Calculated properties

formula	case	theory	remark	result
(001)-oriented polar orthorhombic Hf0.5Zr0.5O2 (space group Pca2_1) between short-circuited (110)-oriented tungsten electrodes	8 cation planes thick, ordered alloy, bcc W strained to fit the film, abrupt single-domain model, polarization counted from cubic fluorite, with 1/2 F added for each outermost cation at its top interface, polarized toward the top interface, planes counted from the interface that the polarization points away from	r2SCAN+rVV10	not checked against measurements	g(EF) for cation layer 7 0.0052 per eV per cation; g(EF) for cation layer 8 0.13 per eV per cation
a shorted capacitor of wurtzite Al0.67Sc0.33N (0001) between Al(111) electrodes	8 cation planes thick, ordered alloy with zigzag chains of the rarer cation, fcc Al strained to fit the film, abrupt single-domain model, with 1/3 N added for each outermost cation at its top interface, polarized away from the top interface, planes counted from the interface that the polarization points away from	r2SCAN+rVV10	not checked against measurements; an electrode reconstructed	g(EF) for cation layer 7 0.0074 per eV per cation; g(EF) for cation layer 8 0.040 per eV per cation
shorted PbZr0.5Ti0.5O3-based FeCAP (P4mm phase, (001) orientation) with Cu(001) electrodes	17 cation planes thick, ending in PbO, ordered alloy, fcc Cu strained to fit the film, single domain, planes counted from the interface that the polarization points away from	r2SCAN+rVV10	not checked against measurements; an interface reacted	g(EF) for cation layer 7 7e-06 per eV per cation; g(EF) for cation layer 8 1e-06 per eV per cation; g(EF) for cation layer 9 1.5e-06 per eV per cation; g(EF) for cation layer 10 1.3e-06 per eV per cation; g(EF) for cation layer 11 8.4e-06 per eV per cation; g(EF) for cation layer 12 2.6e-05 per eV per cation
(001)-oriented polar orthorhombic Hf0.5Zr0.5O2 (space group Pca2_1) between short-circuited (110)-oriented molybdenum electrodes	8 cation planes thick, ordered alloy, bcc Mo strained to fit the film, abrupt single-domain model, polarization counted from cubic fluorite, with La in place of all the outermost cations and 1/2 O removed for each outermost cation at its top interface, polarized toward the top interface, planes counted from the interface that the polarization points away from	r2SCAN+rVV10	not checked against measurements	g(EF) for cation layer 7 0.0094 per eV per cation; g(EF) for cation layer 8 0.15 per eV per cation
shorted capacitor of polar (Pca21) Hf0.5Zr0.5O2 (001) on Ti-ended TiN(111) and under W(110)	8 cation planes thick, ordered alloy, rock-salt TiN and bcc W strained to fit the film, abrupt single-domain model, polarization counted from cubic fluorite, polarized toward the top interface, planes counted from the interface that the polarization points away from	r2SCAN+rVV10	not checked against measurements	g(EF) for cation layer 7 0.0078 per eV per cation; g(EF) for cation layer 8 0.20 per eV per cation
Au(111)/w-ZnO(0001)/Au(111) capacitor in short circuit	film: 8 cation layers, single domain, electrodes: FCC Au strained to film, interfaces: abrupt, layer numbering: ascending in the direction of P	r2SCAN+rVV10	not checked against measurements; an electrode reconstructed	g(EF) for cation layer 7 0.0033 per eV per cation; g(EF) for cation layer 8 0.025 per eV per cation
Pt(111)/w-GaN(0001)/Pt(111) capacitor in short circuit	film: 8 cation layers, single domain, electrodes: FCC Pt strained to film, interfaces: abrupt, layer numbering: ascending in the direction of P	r2SCAN+rVV10	not checked against measurements	g(EF) for cation layer 7 0.013 per eV per cation; g(EF) for cation layer 8 0.029 per eV per cation
a shorted capacitor of polar (Pca21) Hf0.5Zr0.5O2 (001) between Cu(001) electrodes	8 cation planes thick, ordered alloy, fcc Cu strained to fit the film, abrupt single-domain model, polarization counted from cubic fluorite, planes counted from the interface that the polarization points away from	r2SCAN+rVV10	not checked against measurements	g(EF) for cation layer 7 0.0085 per eV per cation; g(EF) for cation layer 8 0.15 per eV per cation